| Compound | System | Functional | Remark | Result |
|---|---|---|---|---|
| amorphous InGaZnO4 (cooled at 270 K/ps) | Ga atom (bonded to 5 O; to 4 O without the defect; 3.85 Å from the defect) at an O vacancy with one H 3.0 Å away (charge -1; as H on metal; the missing O was bonded to 1 In, 1 Ga and 1 Zn; the metals nearest to the vacant site are Zn at 1.6 Å, In at 2.0 Å, Ga at 2.5 Å, Zn at 3.1 Å and Zn at 3.5 Å) | r²SCAN | such values missed their lab check; a learned potential made the glass; it may ionize in a larger cell; metals trap two of the electrons, and in HSE06 such forms are almost never as stable as charge +1; includes a lasting rearrangement of the glass; the sign means little, as η is near 1 | gallium-71 quadrupolar coupling C_Q -16.5 MHz; quadrupole asymmetry parameter η 1 |
| In-Ga-O in the amorphous phase (In:Ga at. ratio 1:5) | Ga atom (with a share of the trapped electrons; neighbours O at 1.90, 2.07 and 2.23 Å; nearest metal Ga at 2.99 Å; 1.5 Å from the defect) at an O vacancy (charge 0; the missing O was bonded to 3 Ga; nearest metals Ga at 1.5 Å, Ga at 2.0 Å, Ga at 2.1 Å, In at 3.5 Å and Ga at 3.7 Å) | LAK on r2SCAN geometries | such values missed their lab check; a learned potential made the glass; the sign means little, as η is near 1 | gallium-71 quadrupolar coupling C_Q 31.0 MHz; quadrupole asymmetry parameter η 0.98 |
| a-Ga2O3 | Ga atom (bonded to 4 O at 1.80 to 1.86 Å), quenched, defect-free, sample ID 5 | LAK on r2SCAN geometries | such values missed their lab check; a learned potential made the glass | gallium-71 quadrupolar coupling C_Q 12.9 MHz |
| amorphous Ga-Zn oxide (Ga:Zn = 5:1) | Ga atom (bonded to 6 O; 3.94 Å from the defect) at an O vacancy (charge +2; the missing O was bonded to 3 Ga; nearest metals Ga at 1.9 Å, Ga at 2.6 Å, Ga at 2.8 Å, Ga at 3.0 Å and Ga at 3.0 Å) | r²SCAN | such values missed their lab check; a learned potential made the glass; includes a lasting rearrangement of the glass | gallium-71 quadrupolar coupling C_Q 15.0 MHz; quadrupole asymmetry parameter η 0.46 |
| amorphous phase of In-Ga-Zn-O with 2:3:1 cation stoichiometry | Ga atom (bonded to 5 O; 2.99 Å from the defect) at interstitial H (charge -1; as a hydroxyl; nearest metals Ga at 2.4 Å, Zn at 2.6 Å, In at 2.8 Å, Ga at 3.0 Å and Ga at 3.1 Å) | LAK on r2SCAN geometries | such values missed their lab check; a learned potential made the glass; metals trap two of the electrons, and in HSE06 such forms are almost never as stable as charge +1; includes a lasting rearrangement of the glass | gallium-71 quadrupolar coupling C_Q 14.3 MHz |
| Ga-Zn-O in the amorphous phase (Ga:Zn at. ratio 2:1) | Ga atom (bonded to 4 O at 1.82 to 1.96 Å), quenched, defect-free, sample ID 3 | r2SCAN with semicore states | such values missed their lab check; a learned potential made the glass | gallium-71 quadrupolar coupling C_Q 19.8 MHz |
| In-Ga-O in the amorphous phase (In:Ga at. ratio 1:1) | Ga atom (bonded to 5 O; to 4 O without the defect; 2.49 Å from the defect) at interstitial H (charge +1; as a hydroxyl; nearest metals Ga at 2.5 Å, In at 2.6 Å, Ga at 2.6 Å, Ga at 2.7 Å and In at 2.8 Å) | LAK on r2SCAN geometries | such values missed their lab check; a learned potential made the glass; includes a lasting rearrangement of the glass | gallium-71 quadrupolar coupling C_Q 17.0 MHz |
| amorphous phase of In-Ga-Zn-O with 2:1:2 cation stoichiometry | Ga atom (bonded to 4 O; 3.49 Å from the defect) at an O vacancy with one H 2.3 Å away (charge -1; as H on metal; the missing O was bonded to 2 In and 1 Zn; the metals nearest to the vacant site are In at 1.6 Å, In at 1.8 Å, Zn at 2.3 Å, Zn at 2.8 Å and Zn at 3.3 Å) | LAK on r2SCAN geometries | such values missed their lab check; a learned potential made the glass; metals trap two of the electrons, and in HSE06 such forms are almost never as stable as charge +1 | gallium-71 quadrupolar coupling C_Q 16.9 MHz |
| amorphous phase of In-Ga-Zn-O with 5:1:3 cation stoichiometry | Ga atom (bonded to 4 O at 1.86 to 1.90 Å), quenched, defect-free, sample ID 6 | r2SCAN with semicore states | such values missed their lab check; a learned potential made the glass | gallium-71 quadrupolar coupling C_Q 20.1 MHz |
| Ga-Zn-O in the amorphous phase (Ga:Zn at. ratio 1:1) | Ga atom (bonded to 4 O; 3.00 Å from the defect) (the higher in coupling of 2 such) at interstitial H (charge -1; as a hydroxyl; nearest metals Zn at 2.2 Å, Zn at 2.4 Å, Ga at 2.5 Å, Ga at 3.0 Å and Ga at 3.0 Å) | LAK on r2SCAN geometries | such values missed their lab check; a learned potential made the glass; metals trap two of the electrons; includes a lasting rearrangement of the glass | gallium-71 quadrupolar coupling C_Q 16.8 MHz |
| In-Ga-O in the amorphous phase (In:Ga at. ratio 3:1) | Ga atom (bonded to 5 O; 3.04 Å from the defect) at an O vacancy with one H 2.6 Å away (charge -1; as H on metal; the missing O was bonded to 3 In; the metals nearest to the vacant site are In at 1.6 Å, In at 2.2 Å, In at 2.5 Å, In at 2.8 Å and Ga at 3.0 Å) | LAK on r2SCAN geometries | such values missed their lab check; a learned potential made the glass; it may ionize in a larger cell; metals trap two of the electrons, and in HSE06 such forms are almost never as stable as charge +1 | gallium-71 quadrupolar coupling C_Q 22.8 MHz |
| amorphous phase of In-Ga-Zn-O with 2:1:3 cation stoichiometry | Ga atom (bonded to 4 O; 3.58 Å from the defect) at an O vacancy (charge 0; the missing O was bonded to 1 Ga and 3 Zn; nearest metals Ga at 1.6 Å, Zn at 1.7 Å, Zn at 1.9 Å, Zn at 2.4 Å and Zn at 3.4 Å) | LAK on r2SCAN geometries | such values missed their lab check; a learned potential made the glass | gallium-71 quadrupolar coupling C_Q 5.2 MHz |
| amorphous phase of In-Ga-Zn-O with 3:1:2 cation stoichiometry | Ga atom (neighbours O at 1.86, 1.91, 1.98 and 2.13 Å; H at 1.66 Å; nearest metal Zn at 3.15 Å; 1.66 Å from the defect) at an O vacancy holding two H (charge 0; as two H on metals; the missing O was bonded to 2 In, 1 Ga and 1 Zn; nearest metals In at 2.0 Å, In at 2.2 Å, Ga at 2.3 Å, Zn at 2.8 Å and Ga at 3.3 Å) | HSE06 on r2SCAN geometries | such values missed their lab check; a learned potential made the glass; includes a lasting rearrangement of the glass | gallium-71 quadrupolar coupling C_Q 13.5 MHz; quadrupole asymmetry parameter η 0.56 |
| Ga-Zn-O in the amorphous phase (Ga:Zn at. ratio 1:5) | Ga atom (bonded to 4 O; 3.62 Å from the defect) at an O vacancy (charge +2; the missing O was bonded to 2 Ga and 1 Zn; nearest metals Ga at 1.9 Å, Zn at 2.2 Å, Zn at 3.3 Å, Zn at 3.5 Å and Zn at 3.5 Å) | LAK on r2SCAN geometries | such values missed their lab check; a learned potential made the glass; includes a lasting rearrangement of the glass | gallium-71 quadrupolar coupling C_Q 18.4 MHz |
| amorphous phase of In-Ga-Zn-O with 1:4:1 cation stoichiometry | Ga atom (bonded to 5 O; 3.37 Å from the defect) at an O vacancy holding one H (charge -1; as H on metal; the missing O was bonded to 1 In and 2 Ga; nearest metals In at 1.8 Å, Ga at 1.8 Å, Ga at 2.4 Å, Ga at 3.2 Å and Ga at 3.3 Å) | r²SCAN | such values missed their lab check; a learned potential made the glass; metals trap two of the electrons, and in HSE06 such forms are almost never as stable as charge +1; the sign means little, as η is near 1 | gallium-71 quadrupolar coupling C_Q 18.3 MHz; quadrupole asymmetry parameter η 0.93 |
| In-Ga-O in the amorphous phase (In:Ga at. ratio 2:1) | Ga atom (bonded to 4 O; 2.94 Å from the defect) at an O vacancy (charge +2; the missing O was bonded to 3 In; nearest metals In at 2.3 Å, In at 2.6 Å, Ga at 2.9 Å, In at 3.3 Å and Ga at 3.4 Å) | r²SCAN | such values missed their lab check; a learned potential made the glass | gallium-71 quadrupolar coupling C_Q 19.0 MHz; quadrupole asymmetry parameter η 0.52 |
| amorphous phase of In-Ga-Zn-O with 1:2:1 cation stoichiometry | Ga atom (bonded to 4 O; 3.59 Å from the defect) at an O vacancy (charge 0; the missing O was bonded to 1 In and 2 Ga; nearest metals Ga at 1.4 Å, Ga at 1.5 Å, In at 3.3 Å, In at 3.4 Å and Ga at 3.5 Å) | r²SCAN | such values missed their lab check; a learned potential made the glass; includes a lasting rearrangement of the glass | gallium-71 quadrupolar coupling C_Q 22.8 MHz; quadrupole asymmetry parameter η 0.57 |
| amorphous phase of In-Ga-Zn-O with 1:1:4 cation stoichiometry | Ga atom (bonded to 4 O; 3.13 Å from the defect) at interstitial H (charge -1; as H on metal; nearest metals Zn at 1.6 Å, Zn at 1.7 Å, Ga at 3.0 Å, Ga at 3.1 Å and Zn at 3.6 Å) | r²SCAN | such values missed their lab check; a learned potential made the glass; usually not the lowest form at this charge | gallium-71 quadrupolar coupling C_Q 15.5 MHz; quadrupole asymmetry parameter η 0.82 |
| amorphous phase of In-Ga-Zn-O with 2:1:1 cation stoichiometry | Ga atom (bonded to 5 O; 3.37 Å from the defect) at an O vacancy with one H 3.1 Å away (charge -1; as H on metal; the missing O was bonded to 1 Ga and 2 Zn; the metals nearest to the vacant site are Zn at 1.6 Å, Ga at 1.6 Å, Zn at 2.2 Å, Zn at 2.6 Å and In at 3.3 Å) | r²SCAN | such values missed their lab check; a learned potential made the glass; the structure isn't a minimum in HSE06; it may ionize in a larger cell; metals trap two of the electrons, and in HSE06 such forms are almost never as stable as charge +1 | gallium-71 quadrupolar coupling C_Q 14.0 MHz; quadrupole asymmetry parameter η 0.45 |
| amorphous phase of In-Ga-Zn-O with 1:3:2 cation stoichiometry | Ga atom (bonded to 5 O; 3.31 Å from the defect) at interstitial H (charge -1; as H on metal; nearest metals Ga at 1.6 Å, Zn at 1.8 Å, Ga at 3.1 Å, In at 3.2 Å and Ga at 3.3 Å) | r²SCAN | such values missed their lab check; a learned potential made the glass; usually not the lowest form at this charge | gallium-71 quadrupolar coupling C_Q 15.5 MHz; quadrupole asymmetry parameter η 0.82 |
| Ga-Zn-O in the amorphous phase (Ga:Zn at. ratio 1:2) | Ga atom (bonded to 5 O; 3.71 Å from the defect) at interstitial H (charge -1; as a hydroxyl; nearest metals Zn at 2.5 Å, Ga at 2.5 Å, Zn at 2.6 Å, Ga at 2.7 Å and Zn at 2.8 Å) | HSE06 on r2SCAN geometries | such values missed their lab check; a learned potential made the glass; it may ionize in a larger cell; metals trap two of the electrons, and in HSE06 such forms are almost never as stable as charge +1; the sign means little, as η is near 1 | gallium-71 quadrupolar coupling C_Q 30.0 MHz |
| amorphous In-Ga oxide (In:Ga = 1:2) | Ga atom (bonded to 4 O; 2.83 Å from the defect) at an O vacancy with one H 3.4 Å away (charge +1; as H on metal; the missing O was bonded to 1 In and 3 Ga; the metals nearest to the vacant site are Ga at 1.8 Å, Ga at 2.0 Å, Ga at 2.2 Å, In at 2.7 Å and Ga at 3.3 Å) | LAK on r2SCAN geometries | such values missed their lab check; a learned potential made the glass | gallium-71 quadrupolar coupling C_Q 29.4 MHz |
| amorphous phase of In-Ga-Zn-O with 1:3:6 cation stoichiometry | Ga atom (bonded to 4 O; 3.50 Å from the defect) at an O vacancy (charge +2; the missing O was bonded to 1 Ga and 3 Zn; nearest metals Zn at 2.0 Å, Zn at 2.1 Å, Zn at 2.1 Å, Ga at 2.5 Å and Zn at 3.2 Å) | HSE06 on r2SCAN geometries | such values missed their lab check; a learned potential made the glass | gallium-71 quadrupolar coupling C_Q 13.7 MHz |
| amorphous phase of In-Ga-Zn-O with 1:1:2 cation stoichiometry | Ga atom (with a share of the trapped electrons; neighbours O at 1.92, 1.94 and 1.95 Å; nearest metal Zn at 2.51 Å; 1.69 Å from the defect) at an O vacancy holding one H (charge -1; as H on metal; the missing O was bonded to 1 Ga and 2 Zn; nearest metals Zn at 1.6 Å, Ga at 1.7 Å, Zn at 2.1 Å, Zn at 3.2 Å and Ga at 3.3 Å) | r²SCAN | such values missed their lab check; a learned potential made the glass; it may ionize in a larger cell; metals trap two of the electrons, and in HSE06 such forms are almost never as stable as charge +1 | gallium-71 quadrupolar coupling C_Q -26.6 MHz; quadrupole asymmetry parameter η 0.21 |
| amorphous phase of In-Ga-Zn-O with 3:2:1 cation stoichiometry | Ga atom (bonded to 4 O and 1 H; to 4 O without the defect; 1.97 Å from the defect) at interstitial H (charge -1; as H on metal; nearest metals In at 1.8 Å, Ga at 2.0 Å, Zn at 2.0 Å, Ga at 2.8 Å and Ga at 3.1 Å) | HSE06 on r2SCAN geometries | such values missed their lab check; a learned potential made the glass; usually not the lowest form at this charge | gallium-71 quadrupolar coupling C_Q 15.2 MHz |
| amorphous phase of In-Ga-Zn-O with 4:2:3 cation stoichiometry | Ga atom (bonded to 4 O; 3.69 Å from the defect) at an O vacancy with one H 2.2 Å away (charge -1; as H on metal; the missing O was bonded to 2 In and 2 Ga; the metals nearest to the vacant site are In at 1.5 Å, Zn at 1.7 Å, In at 2.3 Å, Ga at 2.8 Å and Ga at 3.7 Å) | HSE06 on r2SCAN geometries | such values missed their lab check; a learned potential made the glass; metals trap two of the electrons, and in HSE06 such forms are almost never as stable as charge +1; the sign means little, as η is near 1 | gallium-71 quadrupolar coupling C_Q -18.6 MHz |